monoclinic N₁₅Zr₁₃ (C2/m, no. 12), Fe interstitial (Feᵢ) by r2SCAN meta-GGA -> binding energy of one added Fe atom -0.19 eV, volume that one added Fe atom takes up -4.2 Å³, change of the cell's net moment with one Fe atom added 3.6 μB